Calculated properties

## In3GaN4 [R3m], neutral nitrogen vacancy (V(N)) (site 1 of 4), relative to the pure elements, supercell of 32 atoms
PBEsol+D3 results
remark: doubtful: it includes the strain energy of another functional's geometry
formation enthalpy: 1.76 eV

## Hf4TiS2Se8 [P3m1], neutral titanium-on-hafnium antisite defect (Ti(Hf)) (site 1 of 4), relative to the pure elements, supercell of 45 atoms
r²SCAN+D3(BJ) results
formation enthalpy: 0.82 eV